compound, symmetry, case, functional, vacuum work function [eV]
(110) tetragonal HfZr₂Cu surface, P4/mmm, 8.9 Å film, DFT (PBEsol), 3.92
(100) orthorhombic Ni₅Al₃ surface, Pbam, 12.4 Å film, BLYP, 3.79
(10-10) hexagonal Ca₃Sn surface, P6₃/mmc, 12.3 Å film, r2SCAN+SOC, 2.94
(001) orthorhombic ScTiNi surface, Pnma, 14.7 Å film, r2SCAN meta-GGA, 2.93
(100) tetragonal Pd₄Au₃Sn surface, I4/mmm, 4.2 Å film, r2SCAN+D3(BJ), 4.91
(101) tetragonal Zr₄CuAs surface, P4/mcc, 6.2 Å film, DFT (PBEsol), 3.55
(11-20) rhombohedral YZrPSe surface, R3m, 5.7 Å film, r2SCAN meta-GGA, 3.22
(110) tetragonal Rh₄PtAl₅ surface, P4/mmm, 8.3 Å film, HISS, 4.77